Within MACE-MPA-0 (machine-learned potential), ordered AlP0.25As0.25Sb0.5 in Cm, monoclinic is found to have a bulk modulus B of 64 GPa.
Within PET-OMat-S (machine-learned potential), Mn2CuSn in Ama2, orthorhombic is found to have a bulk modulus B of 67 GPa.
Within PBEsol, ordered Mg3As0.5P1.5 in R-3m, rhombohedral is found to have a bulk modulus B of 58 GPa.
Within PET-MAD-S 1.6 (machine-learned potential), In2Al5AsSbP5 in Cm is found to have a bulk modulus B of 68 GPa.
Within PBEsol, luzonite-type Al0.25Ga0.75As is found to have a bulk modulus B of 71 GPa.
Li2HfVO4 in P4/mmm, tetragonal was studied in PET-OMat-S (machine-learned potential), where its bulk modulus B equals 172 GPa.
Within PBEsol, MgZnGeS4 in Imma, orthorhombic is found to have a bulk modulus B of 75 GPa.
Ga6PN5 in Cm, monoclinic was studied in PBEsol, where its bulk modulus B equals 131 GPa.
Pt2Cd3InZn2 in I4mm, tetragonal was studied in PET-MAD-S 1.6 (machine-learned potential), where its bulk modulus B equals 101 GPa.
When AlAs (zincblende, F-43m) is measured, the bulk modulus is 77 GPa. NaCl-type aluminum arsenide was studied in PET-OMat-S (machine-learned potential), where its bulk modulus B equals 74 GPa.
ordered HgS0.2Se0.4Te0.4 in R3m, rhombohedral was studied in PET-MAD-S 1.6 (machine-learned potential), where its bulk modulus B equals 43 GPa.
Within PET-OMAD-S+D3(BJ) (machine-learned potential), BiSbSeTe2 in Pm, monoclinic is found to have a bulk modulus B of 48 GPa.